{"formula": "tetragonal Cs2Ca2PAs", "sg": "P4mm", "xc": "DFT-HSE06", "volume [Å³ per atom]": 36.2}